Relaxed structures from a DFT study of B on Se's site in Zn4SeS3 (P-43m)

They can include metastable forms and reference structures, such as a clean host or a free molecule. Learned potentials proposed many of the starting structures, and made any amorphous part.

A periodic cell (BS18Se5Zn24, charge +4, atomic moments summing to 0.5 μB), relaxed in r2SCAN:
48
Lattice="-5.4591 -5.4591 5.4591 -5.4591 5.4591 5.4591 -5.4591 0 -10.9182" pbc="T T T"
S -8.048 -0.027 -8.206
Zn -9.436 -1.36 -6.835
Zn -6.752 1.372 -6.823
S -8.144 -2.709 -5.487
Se -10.807 0.004 -5.418
Se -5.402 -0.038 -5.42
S -8.066 2.717 -5.406
Zn -12.268 4.002 -4.088
Zn -6.873 -1.352 -4.04
Zn -12.193 -1.343 -4.009
Zn -9.441 1.437 -4.031
Zn -9.246 -3.786 -3.836
S -5.504 -2.739 -2.755
S -10.853 2.789 -2.785
S -10.884 -2.722 -2.7
S -8.155 0.037 -2.715
S -13.556 0.055 -2.676
S -2.451 -0.225 -2.25
Zn -14.6 -1.572 -1.507
Zn -6.877 -4.044 -1.407
Zn -4.387 -1.392 -1.351
Zn -9.479 -1.317 -1.395
Zn -12.187 1.482 -1.366
Zn -6.902 1.463 -1.402
Zn -9.482 4.091 -1.41
S -8.149 -2.691 -0.009
Se -10.861 0.042 0.007
S -8.191 2.773 0.025
Se -5.544 0.093 0.082
Zn -9.814 -3.7 1.12
Zn -3.723 1.11 1.146
Zn -6.867 4.09 1.315
Zn -6.893 -1.385 1.424
Zn -12.247 -1.31 1.412
Zn -9.508 1.446 1.404
S -13.638 0.01 2.716
S -8.22 -0.009 2.723
S -10.92 -2.678 2.789
S -5.428 -2.664 2.773
S -5.693 3.056 3.179
Zn -7.043 -3.696 3.95
Zn -9.536 -1.349 4.071
Zn -6.854 1.136 4.101
B -6.957 3.978 4.296
S -8.127 2.81 5.287
Se -10.922 0.046 5.463
S -8.183 -2.609 5.555
Zn -9.746 1.159 7.16

A periodic cell (BS18Se5Zn24, charge +4, atomic moments summing to 0.5 μB), relaxed in r2SCAN with forces of up to 0.13 eV/Å left:
48
Lattice="-5.4591 -5.4591 5.4591 -5.4591 5.4591 5.4591 -5.4591 0 -10.9182" pbc="T T T"
Zn -6.621 1.142 -7.166
S -8.232 -2.65 -5.478
Se -5.553 0.09 -5.371
S -8.618 3.032 -5.212
Zn -6.886 -1.382 -3.999
Zn -9.562 1.119 -4.046
B -9.757 3.968 -3.968
Zn -9.421 -3.679 -3.871
S -5.433 -2.677 -2.76
S -10.754 2.811 -2.792
S -11.008 -2.596 -2.708
S -8.189 -0.012 -2.673
S -2.725 0.035 -2.743
Zn -4.054 -1.313 -1.409
Zn -6.875 1.451 -1.397
Zn -9.523 -1.342 -1.337
Zn -12.612 1.176 -1.157
Zn -6.566 -3.667 -1.087
Zn -9.579 4.077 -1.089
S -8.253 -2.692 0.039
Se -5.501 0.021 -0.041
Se -10.918 0.074 0.026
S -8.166 2.745 0.038
Zn -4.116 1.406 1.309
Zn -12.23 -1.352 1.41
Zn -6.876 -1.322 1.396
Zn -9.477 1.431 1.444
Zn -6.866 4.131 1.378
Zn -9.546 -4.009 1.452
S -14.142 -0.221 2.435
S -2.722 -0.004 2.604
S -10.96 -2.69 2.742
S -5.439 -2.703 2.681
S -8.199 0.015 2.737
S -5.508 2.732 2.656
Zn -7.102 -3.762 3.778
Zn -9.544 -1.352 4.023
Zn -4.084 -1.357 3.976
Zn -6.896 1.44 4.014
S -8.22 -2.709 5.436
Se -10.921 0.023 5.435
Se -5.501 0.001 5.355
S -8.151 2.805 5.409
Zn -6.897 -1.349 6.743
Zn -9.518 1.473 6.773
Zn -6.852 4.012 6.835
S -8.224 0.047 8.121
Zn -9.401 -1.564 9.18
